Task: estimate the rev-vdW-DF2 result for SrSnS₃ (R3m) (at 3 GPa).
Answer: length of lattice vector a 3.991 Å, lattice parameter c 24.94 Å, density ρ 4.380 g/cm3, nearest-neighbor distance averaged over all atoms 2.728 Å, d_min(Sr–first shell) 2.793 Å and longest Sr bond length in the first coordination shell 3.034 Å

Task: estimate the PBE+D3(BJ) result for Zn₂SbBr (P3m1) (+3% uniaxial strain along [1-100]).
Answer: length of lattice vector a 4.474 Å, lattice parameter c 6.894 Å, density ρ 4.750 g/cm3, nearest-neighbor distance averaged over all atoms 2.572 Å, d_min(Br–first shell) 2.640 Å and longest Br bond length in the first coordination shell 3.156 Å

Q: What does PBE give for Ti3Co3GeSi2 (P-62m)?
A: The length of lattice vector a is 6.045 Å, the lattice parameter c is 3.774 Å, the density ρ is 6.245 g/cm3 and the nearest-neighbor distance averaged over all atoms is 2.418 Å.

Q: What does PBE give for CdIn2GeO6 (P-6m2) (at 16 GPa)?
A: The length of lattice vector a is 3.458 Å, the lattice parameter c is 11.83 Å, the density ρ is 6.923 g/cm3, the nearest-neighbor distance averaged over all atoms is 1.968 Å, the d_min(Cd–first shell) is 1.996 Å and the longest Cd bond length in the first coordination shell is 1.996 Å.